Calculated properties

Calculations on ordered GeS0.25Se0.5Te0.25 (P4mm) with r2SCAN yield a volume of 23.6 Å³/atom.

With PET-OMat-S (machine-learned potential), we obtain for Au3VY2 (R-3m) a volume of 20.8 Å³/atom.

Calculations on PbAl2Co2Si (Imma) with r2SCAN yield a volume of 15.5 Å³/atom.

Calculations on Al3Ga2InAs4Sb2 (Cm) (ε_[100] = +1.5%, uniaxial) with PET-OMAD-S (machine-learned potential) yield a volume of 25.8 Å³/atom.